Calculated properties

1. a-In-Zn-O (cation ratio In:Zn = 1:5), O atom (bonded to 1 In and 3 Zn; 3.46 Å from the defect) at interstitial H (charge +1; as a hydroxyl; nearest metals Zn at 2.3 Å, Zn at 2.4 Å, Zn at 2.8 Å, Zn at 2.8 Å and Zn at 2.8 Å): HSE06 on r2SCAN geometries (remark: such values missed their lab check; a learned potential made the glass) nuclear quadrupole coupling constant C_Q of ¹⁷O 1.39 MHz
2. gas-phase ligand exchange TaH3Cp2 + AlCl3 → TaH3CpCl + AlCpCl2: transition-state theory with Eckart tunneling on PW6B95-D3(BJ)//ωB97X-D3(BJ) (remark: not checked against measurements; the pair may be trapped as a complex) log₁₀[k∞(100 °C)/(cm³ molec⁻¹ s⁻¹)] -26.4, log₁₀[k∞(200 °C)/(cm³ molec⁻¹ s⁻¹)] -24.0, log₁₀[k∞(300 °C)/(cm³ molec⁻¹ s⁻¹)] -22.5, log₁₀[k∞(400 °C)/(cm³ molec⁻¹ s⁻¹)] -21.4